Compound; Symmetry; Theory; E_form [eV atom⁻¹]
Ge1 Rh1 Ta1; F-43m, no. 216; DFT (LDA); -0.56